We ran PBE+D3(BJ) on a nanosheet of BiSbTe3 and found that its lattice constant a is 4.284 Å, its mean distance to the nearest neighbour is 3.046 Å and its height between the outermost atoms is 7.490 Å.
We ran HSE03 on HfCrCN (P3m1) (remark: not the ground state) and found that its magnetic moment is 0.69 μB/atom.